Calculated properties

B27 TiSi, Sc<sub>Ti</sub> defect, 6.25% Sc doping by DFT-PBE => lattice parameter along the a axis 6.579 Å, cell length b 3.650 Å, c 5.028 Å, average nearest-neighbor distance at the 7-coordinate dopant site 2.680 Å, relative change in volume per atom 1.212 %
zinc-blende Sn<sub>0.5</sub>Ge<sub>0.5</sub> by DFT-PBEsol => lattice parameter along the a axis 6.109 Å, D<sub>calc</sub> 5.575 g/cm3, ⟨d<sub>NN</sub>⟩ 2.645 Å, closest contact distance among atoms other than hydrogen 2.645 Å
cubic Y2O3 (Ia-3), Ti substituting for Y (site 2 of 2), 1 in 16 by DFT-PBE => lattice parameter along the a axis 10.57 Å, average nearest-neighbor distance at the 6-coordinate dopant site 2.144 Å, relative change in volume per atom -1.740 %
Al2 Ga1 P3 (P1, triclinic), Ge<sub>Al</sub> defect (site 2 of 4), site fraction 1/8 by DFT-PBE => lattice parameter along the a axis 3.904 Å, cell length b 6.388 Å, c 10.28 Å, average nearest-neighbor distance at the 4-coordinate dopant site 2.436 Å, relative change in volume per atom 0.527 %